HSE06-D3(BJ)//r2SCAN+rVV10 run on hydroxylated α-Al2O3(1-102) (4.1 nm⁻² terminal OH, 4.1 nm⁻² bridging OH), etch step *Al + *OH + HF(g) + HF(g) → *Al-F + HF(g) + H2O(g) (HF turning OH into H2O, with a second HF as the proton's relay), 1.22 nm² supercell (remark: not checked against measurements; a higher saddle may lie on the way; a lower path may exist; the saddle covers only a later part of the step; the saddle covers only part of the step) finished: reverse barrier (from the adsorbed products) = 1.37 eV
r2SCAN+rVV10 run on amorphous SiO2 with a free OH density of 1.4 nm⁻², etch step (*O)3SiF + HF(g) + NH3(g) → (*O)2SiF2 + *OH + NH3(g) (HF breaking the Si-O back bond, with NH3 as the proton's relay), at the Si atom initially bonded to one F (1.58 Å) and three O (1.63, 1.63, 1.65 Å), 1.65 Å bond cleaved, 1.45 nm² surface cell (remark: this method missed its lab check on barriers; a barrierless path may exist; a higher saddle may lie on the way; one patch of a glass that a learned potential made; one site of one small amorphous model; the saddle covers only a later part of the step; the saddle covers only part of the step; the surface is metastable, as it has a lower form) finished: reverse barrier (from the adsorbed products) = 1.17 eV